Simulation summary

GaAl₆P₇ (space group I4̄m2) / PET-OMat-S (machine-learned potential) / Hill shear modulus 47.82 GPa / polycrystalline Young's modulus (Hill) 119.9 GPa / elastic constant C11 153.6 GPa / elastic constant C12 30.71 GPa / elastic constant C13 58.89 GPa / elastic constant C33 124.8 GPa